compound & symmetry & system & method & formation energy [eV per atom] & experiment \\
\hline
LaHgCd & P6$_{3}$/mmc & - & r2SCAN+rVV10 & -0.53 & - \\
potassium aurate & Pmmm & - & r2SCANh & -0.87 & - \\
Na$_{4}$LiFeF$_{8}$ & Cmmm & - & r2SCAN+U & -2.91 & - \\
CuPO3 & I-4m2 & - & DFT (PBE) & -1.55 & - \\
Fe$_{2}$BrF$_{5}$ & Amm2 & - & r2SCAN+U & -2.27 & - \\
Li$_{3}$Ti$_{2}$O$_{5}$ & Cm & - & r2SCAN+U & -2.87 & - \\
RbYTeS & P-3m1 & - & r2SCAN+rVV10 & -1.88 & - \\
SmIr$_{2}$P$_{2}$ & P3$_{1}$21 & - & DFT (r2SCAN) & -1.08 & - \\
LaBC$_{3}$ & Pbam & - & DFT (PBE) & -0.26 & - \\
NdPtSn & P-62m & - & DFT (PBE) & -1.04 & - \\
CsNO2 & Cm & - & r2SCAN+rVV10 & -1.02 & CsNO2 (Pm-3m): formation enthalpy -85 kcal/mol (298 K) \\
TaRuP & F-43m & - & DFT (r2SCAN) & -0.62 & - \\
K$_{3}$Mg$_{2}$F$_{7}$ & I4/mmm & - & DFT (r2SCAN) & -3.47 & - \\
LuAuPb & Pnma & no spin & DFT (r2SCAN) & -0.49 & - \\
Cs2Pa(O2)F5 & P1 & - & DFT (r2SCAN) & -3.20 & - \\
LiWO$_{3}$ & Cc & - & r2SCAN+U & -2.22 & - \\